Computed values

otherwise clean Si(001)-(2×1) with one Ge substituent in the nearest equivalent top site unbonded to the site, reaction H* + H* → H2(g) (recombinative desorption) at neighbouring atoms of two dimers in one row (Si-H and Si-H), 2.36 nm² cell / r2SCAN+rVV10 (remark: a bare dimer is flat rather than buckled in some state) / H-H distance at the transition state (a bond that the reaction forms): 0.82 Å / Si-H distance at the transition state (a bond that the reaction breaks, shorter of two): 2.20 Å / Si-H distance at the transition state (a bond that the reaction breaks, longer of two): 2.21 Å / lower bound on the transition state's imaginary frequency: 288 cm-1
β-Si3N4(0001) with 6.0 NH2 and 6.0 NH per nm², reaction N-H* + SiH(NMe2)3 → N-Si(NMe2)3* + H2 (first ligand exchange), 1.50 nm² cell / r2SCAN+rVV10 / H-H distance at the transition state (a bond that the reaction forms): 1.06 Å / Si-N distance at the transition state (a bond that the reaction forms): 1.88 Å / N-H distance at the transition state (a bond that the reaction breaks): 1.26 Å / Si-H distance at the transition state (a bond that the reaction breaks): 1.81 Å / lower bound on the transition state's imaginary frequency: 1153 cm-1